| compound | space group | system | method | result |
|---|---|---|---|---|
| Ta$_5$O$_7$ | P4/mmm | - | r²SCAN+rVV10 | incompressibility 251 GPa |
| NbSiO4 | Pnma | - | DFT-r2SCAN | heat of formation -2.8 eV/atom |
| LiBaSr$_2$Sc$_2$GaAs$_2$O$_5$ | Imma | - | DFT-r2SCAN | G 56 GPa; tensile modulus 137 GPa |
| BaRhO$_3$ | Pnma | double counting: following, bands: r2scan, kelvin: 600 | r²SCAN+DMFT at 600 K | percentage of magnetic-ion-derived states at the poorer edge of the DMFT gap E$_g$, reported as 0 if E$_g$ is zero or set by a wide band 0.00 % |